Simulation summary

TiPdZn2 (F-43m) / HSE03 / density of electronic states g(E) within roughly 0.4 eV on either side of the Fermi level: 0.409 states/eV per atom
Zr₃Nb₂CN₄ (Cm, monoclinic), neutral v_Zr defect (site 2 of 3), 30-atom simulation cell / r2SCAN / density of electronic states g(E) within roughly 0.4 eV on either side of the Fermi level: 0.277 states/eV per atom
HfZrC (P3m1), neutral Hf vacancy, 27-atom cell / LDA / density of electronic states g(E) within roughly 0.4 eV on either side of the Fermi level: 0.803 states/eV per atom
ZrAg₅ (P4/mmm, tetragonal), Cu_Ag defect (site 3 of 3), 1/20 substitution / r2SCAN / density of electronic states g(E) within roughly 0.4 eV on either side of the Fermi level: 0.484 states/eV per atom
SrAg₆As₂ (P4/mmm, tetragonal), Cu_Ag defect (site 1 of 3), 1/24 substitution / HSE06 / density of electronic states g(E) within roughly 0.4 eV on either side of the Fermi level: 0.250 states/eV per atom
C15 NbCo₂, Zr_Co defect, 6.25% Zr doping / TM / density of electronic states g(E) within roughly 0.4 eV on either side of the Fermi level: 1.444 states/eV per atom
Sc₃Zr (P6̄m2, hexagonal) / PBEsol / density of electronic states g(E) within roughly 0.4 eV on either side of the Fermi level: 1.585 states/eV per atom
Ba2FeTaO6 (P4/mmm), neutral O interstitial, 30-atom cell / PBEsol (remark: not the ground state) / density of electronic states g(E) within roughly 0.4 eV on either side of the Fermi level: 0.202 states/eV per atom / spin polarisation near the Fermi level: -45.28 % / net μ_spin per cell: 11.89 μ_B / maximum spin magnetic moment on a single atom: 3.271 μ_B
Ti₂WAl (P4/mmm, tetragonal) / HSE06 / density of electronic states g(E) within roughly 0.4 eV on either side of the Fermi level: 0.429 states/eV per atom
Au₅Ag (Amm2, orthorhombic), neutral v_Au defect (site 2 of 5), 36-atom simulation cell / HSE06 / density of electronic states g(E) within roughly 0.4 eV on either side of the Fermi level: 0.261 states/eV per atom
Pt₂SSe₂Te (Pm, monoclinic), neutral Seᵢ defect, 24-atom simulation cell / r2SCAN+D3(BJ) / density of electronic states g(E) within roughly 0.4 eV on either side of the Fermi level: 0.242 states/eV per atom
ZrSnPtSe₆ (P3m1, trigonal) / rev-vdW-DF2 / density of electronic states g(E) within roughly 0.4 eV on either side of the Fermi level: 0.185 states/eV per atom
Pt₂PdAl (P4/mbm, tetragonal), neutral Pd_Al defect, 32-atom simulation cell / PBEsol / density of electronic states g(E) within roughly 0.4 eV on either side of the Fermi level: 0.779 states/eV per atom
ZrRhPdAl (I4̄m2, tetragonal), neutral Pd_Rh defect, 32-atom simulation cell / OFR2 (remark: doubtful: the average over energy may be far from the value at the Fermi level itself, and can even change the other way) / density of electronic states g(E) within roughly 0.4 eV on either side of the Fermi level: 0.633 states/eV per atom
Ti₃TaWC₅ (R3m, rhombohedral), neutral v_Ti defect (site 2 of 3), 40-atom simulation cell / HSE06 / density of electronic states g(E) within roughly 0.4 eV on either side of the Fermi level: 0.206 states/eV per atom
Co₇NiCu₄ (P3m1, trigonal) / r2SCAN / density of electronic states g(E) within roughly 0.4 eV on either side of the Fermi level: 0.695 states/eV per atom / maximum spin magnetic moment on a single atom: 1.851 μ_B
Ti₂MoC₂Si (P3m1, trigonal) / HSE06 / density of electronic states g(E) within roughly 0.4 eV on either side of the Fermi level: 0.314 states/eV per atom
InGa₂Sb₃ (C222₁, orthorhombic) / PBEsol / density of electronic states g(E) within roughly 0.4 eV on either side of the Fermi level: 0.443 states/eV per atom
Zr₄MgTi₁₁Ru₈ (I4mm, tetragonal) / PBEsol / density of electronic states g(E) within roughly 0.4 eV on either side of the Fermi level: 0.731 states/eV per atom
Zr₃CN₂ (P6̄m2, hexagonal), neutral v_Zr defect (site 3 of 4), 36-atom simulation cell / r2SCAN / density of electronic states g(E) within roughly 0.4 eV on either side of the Fermi level: 0.295 states/eV per atom
Fe₃Co₄Ni₅ (P2/m, monoclinic), neutral Fe_Co defect (next to 1 Co, 4 Fe and 7 Ni), 24-atom simulation cell / r2SCAN / density of electronic states g(E) within roughly 0.4 eV on either side of the Fermi level: 0.646 states/eV per atom / spin polarisation near the Fermi level: -58.46 % / net μ_spin per cell: 39.22 μ_B / maximum spin magnetic moment on a single atom: 3.027 μ_B
NbS (P3m1, trigonal), Y_Nb defect, 1/18 substitution / r2SCAN / density of electronic states g(E) within roughly 0.4 eV on either side of the Fermi level: 0.577 states/eV per atom
MoN (Pm-3m), neutral N vacancy, 24-atom cell / HSE06 / density of electronic states g(E) within roughly 0.4 eV on either side of the Fermi level: 0.330 states/eV per atom
Ru₃Co₅Si₈ (R3, rhombohedral), Ga_Co defect (next to 7 Si), 1/10 substitution / PBEsol / density of electronic states g(E) within roughly 0.4 eV on either side of the Fermi level: 0.470 states/eV per atom / maximum spin magnetic moment on a single atom: 0.000 μ_B
La₂AsSe (P4/mmm, tetragonal), S_Se defect, 1/8 substitution / PBEsol / density of electronic states g(E) within roughly 0.4 eV on either side of the Fermi level: 0.385 states/eV per atom
Y₁₀Ga₃Bi₃ (P6̄2m, hexagonal) / HSE06 / density of electronic states g(E) within roughly 0.4 eV on either side of the Fermi level: 0.482 states/eV per atom
IrRh5Pt4 (P4/mmm), Ag substituting for Rh (site 2 of 3), 20% Ag / r2SCAN / density of electronic states g(E) within roughly 0.4 eV on either side of the Fermi level: 1.253 states/eV per atom
Ni₂InSn (Pmm2, orthorhombic), Co_Ni defect (site 1 of 4), 1/12 substitution / HSE06 / density of electronic states g(E) within roughly 0.4 eV on either side of the Fermi level: 0.346 states/eV per atom
HfRuPdGa (I4̄m2, tetragonal), Ti_Hf defect, 1/8 substitution / HSE06 / density of electronic states g(E) within roughly 0.4 eV on either side of the Fermi level: 0.226 states/eV per atom
Ni10Ag2ZnSb3 (Pmm2), far pair / r2SCAN+rVV10 / density of electronic states g(E) within roughly 0.4 eV on either side of the Fermi level: 0.689 states/eV per atom / pair interaction energy (negative = attractive): -0.647 eV
La6Au3Cd2Cu10Sn9 (C2), middle pair / PBEsol / density of electronic states g(E) within roughly 0.4 eV on either side of the Fermi level: 0.430 states/eV per atom
Zr₂Pt₃S₅Se₅ (P3m1, trigonal) / rVV10 / density of electronic states g(E) within roughly 0.4 eV on either side of the Fermi level: 0.162 states/eV per atom